## Bi1 Sb1 Se3, 2D sheet, two layers, parallel, Se over a deeper Se
hybrid DFT (HSE06) results
remark: doubtful
CBM depth below vacuum: 4.89 eV

## MoSe2, sheet, two layers, turned 180°, Se over a hollow
HSE06@PBE results
CBM depth below vacuum: 3.55 eV

## platinum(IV) selenide, 2D sheet, two layers, parallel, Se over a deeper Se
HSE06@PBE results
CBM depth below vacuum: 4.54 eV

## tungsten(IV) selenide, 2D sheet
DFT (LDA) results
CBM depth below vacuum: 3.67 eV

## indium(II) telluride, 2D sheet, two layers, turned 180°, Te over Te
DFT (LDA) results
CBM depth below vacuum: 4.11 eV

## gallium monoselenide, 2D sheet, two layers, turned 180°, Se over a hollow
r²SCAN+D3(BJ) results
CBM depth below vacuum: 3.76 eV

## diantimony triselenide, 2D sheet, two layers, turned 180°, Se over a deeper Se
r²SCAN+D3(BJ) results
CBM depth below vacuum: 4.77 eV

## Bi1 Sb1 Se1 Te2, 2D sheet, two layers, turned 180°, Te over Te
r²SCAN+rVV10 results
remark: doubtful
CBM depth below vacuum: 4.39 eV

## WSSe, sheet, two layers, parallel, S over W
HSE06@PBE results
remark: doubtful
CBM depth below vacuum: 2.97 eV

## ordered In$_{0.5}$Ga$_{0.5}$Se, 2D sheet, two layers, turned 180°, Se over a hollow
DFT (LDA) results
remark: doubtful
CBM depth below vacuum: 5.13 eV

## Bi1 Ge2 Sb1 Se5, 2D sheet, two layers, turned 180°, Se over a deeper Se
hybrid DFT (HSE06) results
remark: doubtful
CBM depth below vacuum: 4.64 eV

## Ga2SeS, sheet, two layers, turned 180°, S over Se
PBE+D3(BJ) results
remark: doubtful
CBM depth below vacuum: 3.69 eV

## tungsten(IV) telluride, 2D sheet, two layers, turned 180°, Te over W
DFT (PBE) results
CBM depth below vacuum: 3.56 eV

## Mo1 S1 Te1, 2D sheet, two layers, turned 180°, S over Te
DFT (r2SCAN) results
remark: doubtful
CBM depth below vacuum: 3.30 eV

## tungsten(IV) oxide, 2D sheet, two layers, parallel, O over a hollow
DFT (LDA) results
CBM depth below vacuum: 5.34 eV

## ordered In$_{0.5}$Ga$_{0.5}$S, 2D sheet
HSE06@PBE results
remark: doubtful
CBM depth below vacuum: 3.89 eV